Simulation summary

We ran harmonic transition-state theory on r2SCAN+rVV10//rev-vdW-DF2 on the elementary step CHCC* + * → CCC* + H* on Mo₅Si₃(110) with Si termination (remark: the same calculation in rev-vdW-DF2 missed its lab check on barriers) and found that its 200 °C forward rate constant, log10(k/s⁻¹) is 3.0, its 300 °C forward rate constant, log10(k/s⁻¹) is 4.8, its 400 °C forward rate constant, log10(k/s⁻¹) is 6.0 and its log10(k_rev/s⁻¹) at 300 °C, per site at unit coverages is 2.7. When the reaction HfCpCl2* → HfCpCl* + Cl* on Hf/N-terminated HfN(100) is calculated with harmonic transition-state theory on r2SCAN+rVV10//rev-vdW-DF2 (remark: the same calculation in rev-vdW-DF2 missed its lab check on barriers), the 200 °C forward rate constant, log10(k/s⁻¹) is 7.6, the 300 °C forward rate constant, log10(k/s⁻¹) is 8.4, the 400 °C forward rate constant, log10(k/s⁻¹) is 9.0 and the log10(k_rev/s⁻¹) at 300 °C, per site at unit coverages is 7.4. We ran harmonic transition-state theory on RPBE//rev-vdW-DF2 on CH₃CCHCCH₂(ads) → CH₂CCHCCH₂(ads) + H(ads) on Al/Cu-terminated η2-CuAl(001) in the b < c < a axis setting and found that its 200 °C forward rate constant, log10(k/s⁻¹) is -1.5, its 300 °C forward rate constant, log10(k/s⁻¹) is 0.9, its 400 °C forward rate constant, log10(k/s⁻¹) is 2.6 and its log10(k_rev/s⁻¹) at 300 °C, per site at unit coverages is 5.4. We ran harmonic transition-state theory on rev-vdW-DF2 on the reaction Ir(acac)3* + H* → Ir(acac)2* + Hacac* on Ir(211) precovered with 5.5 H per nm² (1.82 nm² cell, Hacac: acetylacetone (enol), acac: acetylacetonate) (remark: this method missed its lab check on clean surfaces' barriers; the barrier may be too high, as the path starts above the reactants' lowest state; the path may rise further; only an estimate, as no saddle converged; may be too fast, as any rise to the separated fragments isn't counted) and found that its base-10 logarithm of the per-site forward rate constant in s⁻¹ at 200 °C and unit coverages is -12.1, its base-10 logarithm of the per-site forward rate constant in s⁻¹ at 300 °C and unit coverages is -8.0 and its base-10 logarithm of the per-site forward rate constant in s⁻¹ at 400 °C and unit coverages is -5.1. When (CH₃)₂NNH₂* → N(CH₃)₂* + NH₂* on C₂H₅/Ru(0001) (C₂H₅ precoverage = 4.9 nm⁻²) (1.02 nm² cell) is calculated with harmonic transition-state theory on RPBE//rev-vdW-DF2 (remark: the layer has a lower arrangement that the search missed; the barrier may be too high, as the path starts above the reactants' lowest state; the search may have missed a lower arrangement of the layer; may be too fast, as any rise to the separated fragments isn't counted; the reactant is unbound in this method, so this means little), the 200 °C forward rate constant, log10(k/s⁻¹) is 0.7, the 300 °C forward rate constant, log10(k/s⁻¹) is 2.7 and the 400 °C forward rate constant, log10(k/s⁻¹) is 4.1. When CH₃CH₂I* → C₂H₅* + I* on Rh(111) already carrying 3.0 × 10¹⁴ CH₂CHCH₂/cm² (1.01 nm² cell) is calculated with harmonic transition-state theory on rev-vdW-DF2 (remark: this method missed its lab check on clean surfaces' barriers), the 200 °C forward rate constant, log10(k/s⁻¹) is 7.6, the 300 °C forward rate constant, log10(k/s⁻¹) is 8.4, the 400 °C forward rate constant, log10(k/s⁻¹) is 8.9 and the log10(k_rev/s⁻¹) at 300 °C, per site at unit coverages is -3.1. We ran harmonic transition-state theory on RPBE//rev-vdW-DF2 on the dissociation step H₂(a) → 2 H(a) over Mo(321) with an adlayer of 2.7 CH₂CHCH₂ per nm² (1.11 nm² cell) and found that its 200 °C forward rate constant, log10(k/s⁻¹) is 12.8, its 300 °C forward rate constant, log10(k/s⁻¹) is 12.8, its 400 °C forward rate constant, log10(k/s⁻¹) is 12.8, its log10(k_rev/s⁻¹) at 300 °C, per site at unit coverages is 3.6 and its base-10 logarithm of the reaction probability per incident gas molecule at 300 °C, if not blocked by the layer is -1.6. When the reaction MoH2Cp2* → MoHCp2* + H* on Si-terminated tetragonal MoSi2(112) precovered with 3.0 (Cp) per nm² (1.65 nm² cell) is calculated with harmonic transition-state theory on r2SCAN+rVV10//rev-vdW-DF2 (remark: the same calculation in rev-vdW-DF2 missed its lab check on clean surfaces' barriers; the search may have missed a lower arrangement of the layer; may be too fast, as any rise to the separated fragments isn't counted), the 200 °C forward rate constant, log10(k/s⁻¹) is 5.3, the 300 °C forward rate constant, log10(k/s⁻¹) is 6.6 and the 400 °C forward rate constant, log10(k/s⁻¹) is 7.6. We ran harmonic transition-state theory on RPBE//rev-vdW-DF2 on the reaction Cu(hfac)2* → Cu(CF3C(O)CC(CF3)O)(hfac)* + H* on Al/Cu-terminated θ-CuAl2(101) (hfac: hexafluoroacetylacetonate) (remark: a bond is so stretched that an adsorbate may be little more than its pieces; the surface itself rearranges; the barrier may be far too high, as the path may not begin at the reactant's lowest pose; it probably has a faster way to split) and found that its 200 °C forward rate constant, log10(k/s⁻¹) is -2.9, its 300 °C forward rate constant, log10(k/s⁻¹) is -0.2 and its 400 °C forward rate constant, log10(k/s⁻¹) is 1.8. We ran harmonic transition-state theory on r2SCAN+rVV10//rev-vdW-DF2 on the reaction Sc(Me-amd)3* → Sc(CH3NC(CH3)NCH2)(Me-amd)2* + H* on Sc/Si-terminated ScSi(010) (axes c < a < b) (Me-amd: N,N'-dimethylacetamidinate) (remark: the same calculation in rev-vdW-DF2 missed its lab check on barriers) and found that its 200 °C forward rate constant, log10(k/s⁻¹) is 2.7, its 300 °C forward rate constant, log10(k/s⁻¹) is 4.6, its 400 °C forward rate constant, log10(k/s⁻¹) is 6.0, its log10(k_rev/s⁻¹) at 300 °C, per site at unit coverages is 3.1 and its common logarithm of the reaction probability per molecule striking the surface from the gas at 300 °C is 0.0. When H₂* → 2 H* on Al/Ni-terminated NiAl(110) at 4.3 N(CH₃)₂ nm⁻² precoverage (0.94 nm² cell) is calculated with harmonic transition-state theory on RPBE//rev-vdW-DF2 (remark: the barrier may be far too high, as the path may not begin at the reactant's lowest pose), the 200 °C forward rate constant, log10(k/s⁻¹) is 4.2, the 300 °C forward rate constant, log10(k/s⁻¹) is 5.2, the 400 °C forward rate constant, log10(k/s⁻¹) is 5.9 and the log10(k_rev/s⁻¹) at 300 °C, per site at unit coverages is 3.5. We ran harmonic transition-state theory on rev-vdW-DF2 on the decomposition of Rh(CO)₂* to Rh(CO)* + CO* on Al(CH₃)-covered Al/Rh-terminated RhAl(110) at 5.9 Al(CH₃)/nm² (1.01 nm² cell) (remark: this method missed its lab check on clean surfaces' barriers; the saddle has no imaginary mode on a rigid slab) and found that its 200 °C forward rate constant, log10(k/s⁻¹) is 7.8, its 300 °C forward rate constant, log10(k/s⁻¹) is 8.7 and its 400 °C forward rate constant, log10(k/s⁻¹) is 9.3. When the elementary step Ti(CH₃)Cl₃* + SiI₃* → Ti(CH₃)Cl₂* + SiClI₃* on Si/Ti-terminated Ti₅Si₃(0001) is calculated with harmonic transition-state theory on rev-vdW-DF2 (remark: this method missed its lab check on barriers; the program warned about an electronic state; only an estimate, as no saddle converged), the base-10 logarithm of the per-site forward rate constant in s⁻¹ at 200 °C and unit coverages is -5.2, the base-10 logarithm of the per-site forward rate constant in s⁻¹ at 300 °C and unit coverages is -2.0 and the base-10 logarithm of the per-site forward rate constant in s⁻¹ at 400 °C and unit coverages is 0.2. We ran harmonic transition-state theory on r2SCAN+rVV10//rev-vdW-DF2 on the reaction Ni(CH2CHCH2)(Cp)* → Ni(CH2CHCH)(Cp)* + H* on Si-terminated NiSi2(111) precovered with 5.2 CH3 per nm² (1.15 nm² cell) (remark: the same calculation in rev-vdW-DF2 missed its lab check on clean surfaces' barriers; may be too fast, as any rise to the separated fragments isn't counted) and found that its 200 °C forward rate constant, log10(k/s⁻¹) is 1.4, its 300 °C forward rate constant, log10(k/s⁻¹) is 3.5, its 400 °C forward rate constant, log10(k/s⁻¹) is 5.0 and its base-10 logarithm of the reaction probability per incident gas molecule at 300 °C, if not blocked by the layer is -8.1. We ran harmonic transition-state theory on r2SCAN+rVV10//rev-vdW-DF2 on the reaction Ti(cyclo[CCHCHCHCH])* → Ti* + cyclo[CCHCHCHCH]* on Al-terminated γ-TiAl(110) precovered with 15.3 Al per nm² (1.37 nm² cell) (remark: the same calculation in rev-vdW-DF2 missed its lab check on clean surfaces' barriers; the surface itself rearranges; the layer rearranges into a higher form than its reference, and a lower one may exist; the barrier may be far too high, as the path may not begin at the reactant's lowest pose; the energy of spin polarization is rev-vdW-DF2's; only an estimate, as no saddle converged; the slab's lower magnetic state isn't used) and found that its 200 °C forward rate constant, log10(k/s⁻¹) is -9.5, its 300 °C forward rate constant, log10(k/s⁻¹) is -5.5 and its 400 °C forward rate constant, log10(k/s⁻¹) is -2.7.